First-principles data

Calculations on tetragonal Zn2PSe4 in I-42m, #121 with SevenNet-l3i5 (machine-learned potential) yield a shear modulus (Hill average) of 11.81 GPa, a Young's modulus (Hill average) of 31.77 GPa, an elastic constant C11 of 53.27 GPa, an elastic constant C12 of 21.06 GPa, an elastic constant C13 of 29.34 GPa and an elastic constant C33 of 41.35 GPa.
With PET-OMAD-S (machine-learned potential), we obtain for tetragonal ordered Ga0.8Al0.2Sb in I-4, #82 a shear modulus (Hill average) of 27.00 GPa, a Young's modulus (Hill average) of 68.33 GPa, an elastic constant C11 of 78.66 GPa, an elastic constant C12 of 30.24 GPa, an elastic constant C13 of 36.75 GPa and an elastic constant C33 of 72.50 GPa.